When ZrTi7N8 in P2/m (+3.6% uniaxial strain along [001], other dimensions held) is calculated with GFN1-xTB (tight binding), the energy relative to the unstrained cell is 14.88 meV/atom and the uniaxial stress, positive in tension is 12.23 GPa.
We ran r2SCAN on MnVAsSb in No. 156 and found that its density of states within about 0.2 eV of the Fermi level is 0.561 states/eV per atom, its mean Fermi velocity is 3.174 10⁵ m/s, its spin polarisation near the Fermi level is 19.91 % and its largest spin moment on one atom is 3.269 μB.
We ran BLYP on LiAuTe in No. 194 (remark: doubtful: it relaxed to a cell whose proportions differ from the given one's by over 8%; without LO-TO splitting) and found that its highest zone-center phonon is 94 cm⁻¹.
When B2 RuAl (+3% biaxial strain in (001), no Poisson relaxation) is calculated with PBEsol, the lowest optical phonon at the zone centre (negative if imaginary) is 282.6 cm⁻¹.
We ran PBEsol on TiWN2 in P4/mmm (on the lattice of TiNbN2) and found that its density of states within about 0.2 eV of the Fermi level is 0.535 states/eV per atom.
When cubic CsPbBr3 in Pm-3m (+1.8% shear strain between [110] and [001]) is calculated with PET-OMAD-S (machine-learned potential) (remark: without LO-TO splitting), the highest zone-center phonon is 98 cm⁻¹.
When Ga4As2NSb in Pm is calculated with LAK, the density of states within about 0.2 eV of the Fermi level is 0.076 states/eV per atom.
We ran PBEsol on Ga2AlPAs2 in No. 156 and found that its bulk modulus is 75 GPa.